First-principles data

scalar-relativistic r2SCAN gives the Rb + Os system (two neutral atoms in free space) (lowest electronic state found) an energy of the highest occupied orbital at an internuclear distance of 1.4 Å of -4.48 eV, an energy of the highest occupied orbital at an internuclear distance of 1.5 Å of -4.50 eV, an energy of the highest occupied orbital at an internuclear distance of 1.6 Å of -4.35 eV, an energy of the highest occupied orbital at an internuclear distance of 1.8 Å of -3.64 eV, an energy of the highest occupied orbital at an internuclear distance of 2 Å of -3.26 eV and an energy of the highest occupied orbital at an internuclear distance of 2.2 Å of -3.92 eV. scalar-relativistic r2SCAN gives an isolated pair of neutral Sr and Ta atoms (lowest electronic state found) an energy of the highest occupied orbital at an internuclear distance of 0.8 Å of -4.58 eV, an energy of the highest occupied orbital at an internuclear distance of 0.9 Å of -4.42 eV, an energy of the highest occupied orbital at an internuclear distance of 1 Å of -4.80 eV, an energy of the highest occupied orbital at an internuclear distance of 1.1 Å of -4.08 eV, an energy of the highest occupied orbital at an internuclear distance of 1.2 Å of -4.35 eV and an energy of the highest occupied orbital at an internuclear distance of 1.3 Å of -3.61 eV. scalar-relativistic r2SCAN predicts that an isolated pair of neutral Ti and Cu atoms (lowest electronic state found) has an energy of the highest occupied orbital at an internuclear distance of 0.2 Å of -4.37 eV, an energy of the highest occupied orbital at an internuclear distance of 0.25 Å of -4.63 eV, an energy of the highest occupied orbital at an internuclear distance of 0.3 Å of -4.96 eV, an energy of the highest occupied orbital at an internuclear distance of 0.35 Å of -5.25 eV, an energy of the highest occupied orbital at an internuclear distance of 0.4 Å of -3.74 eV and an energy of the highest occupied orbital at an internuclear distance of 0.45 Å of -5.09 eV. scalar-relativistic r2SCAN predicts that the K + Ag system (two neutral atoms in free space) (lowest electronic state found) has an energy of the highest occupied orbital at an internuclear distance of 2 Å of -3.64 eV, an energy of the highest occupied orbital at an internuclear distance of 2.2 Å of -3.65 eV and an energy of the highest occupied orbital at an internuclear distance of 2.4 Å of -3.62 eV. scalar-relativistic r2SCAN predicts that an isolated pair of neutral Ne and Pb atoms (lowest electronic state found) has an energy of the highest occupied orbital at an internuclear distance of 1.2 Å of -4.15 eV, an energy of the highest occupied orbital at an internuclear distance of 1.3 Å of -3.97 eV, an energy of the highest occupied orbital at an internuclear distance of 1.4 Å of -3.88 eV, an energy of the highest occupied orbital at an internuclear distance of 1.5 Å of -3.84 eV, an energy of the highest occupied orbital at an internuclear distance of 1.6 Å of -3.84 eV and an energy of the highest occupied orbital at an internuclear distance of 1.8 Å of -3.88 eV. scalar-relativistic r2SCAN gives the B + Ne system (two neutral atoms in free space) (lowest electronic state found) an energy of the highest occupied orbital at an internuclear distance of 0.25 Å of -5.23 eV, an energy of the highest occupied orbital at an internuclear distance of 0.3 Å of -5.16 eV, an energy of the highest occupied orbital at an internuclear distance of 0.35 Å of -3.81 eV, an energy of the highest occupied orbital at an internuclear distance of 0.4 Å of -2.88 eV, an energy of the highest occupied orbital at an internuclear distance of 0.45 Å of -2.75 eV and an energy of the highest occupied orbital at an internuclear distance of 0.5 Å of -2.69 eV. scalar-relativistic r2SCAN gives the In + I system (two neutral atoms in free space) (lowest electronic state found) an energy of the highest occupied orbital at an internuclear distance of 0.8 Å of -3.14 eV, an energy of the highest occupied orbital at an internuclear distance of 0.9 Å of -2.63 eV, an energy of the highest occupied orbital at an internuclear distance of 1 Å of -2.88 eV, an energy of the highest occupied orbital at an internuclear distance of 1.1 Å of -3.25 eV, an energy of the highest occupied orbital at an internuclear distance of 1.2 Å of -3.56 eV and an energy of the highest occupied orbital at an internuclear distance of 1.3 Å of -3.79 eV. scalar-relativistic r2SCAN gives the Li + Kr system (two neutral atoms in free space) (lowest electronic state found) an energy of the highest occupied orbital at an internuclear distance of 0.35 Å of -3.06 eV, an energy of the highest occupied orbital at an internuclear distance of 0.4 Å of -2.77 eV, an energy of the highest occupied orbital at an internuclear distance of 0.45 Å of -2.60 eV, an energy of the highest occupied orbital at an internuclear distance of 0.5 Å of -2.55 eV, an energy of the highest occupied orbital at an internuclear distance of 0.6 Å of -2.59 eV and an energy of the highest occupied orbital at an internuclear distance of 0.7 Å of -2.76 eV.